- HfLi2S3 [No. 11]: rev-vdW-DF2 weight loss as sulfur in the first decomposition step 11.1 %
- dicopper sulfide (Cu2S) [No. 96]: DFT-r2SCAN weight loss as sulfur in the first decomposition step 20.1 %
- LiSc5S8 [C2/m]: DFT-r2SCAN weight loss as sulfur in the first decomposition step 4.6 %
- SiPS2 [P2/m]: r²SCAN+rVV10 weight loss as sulfur in the first decomposition step 26.0 %
- AlGeS [No. 166]: DFT-r2SCAN weight loss as sulfur in the first decomposition step 24.3 %